Simulation summary

r2SCAN run on Ag2Se (silver selenide) (Pnma) finished: net magnetic moment = 0.00 μB per atom
r2SCAN+rVV10 run on KSi2O4Cl (R-3m) finished: density = 2.07 g/cm³, energy above competing phases = 75 meV/atom, cohesive energy = 5.70 eV/atom
r2SCAN run on ThCo3Cu2 intermetallic (R3m) finished: density = 10.11 g/cm³, energy above competing phases = 76 meV/atom, cohesive energy = 4.68 eV/atom, states at Fermi level = 0.60 per eV per atom
r2SCAN+U run on Bi2FeGaO6 (bismuth iron gallium oxide) (C2/m) finished: largest atomic moment = 3.85 μB, magnetisation = 0.00 T, lead of parallel spins over the best other order = -130 meV per magnetic atom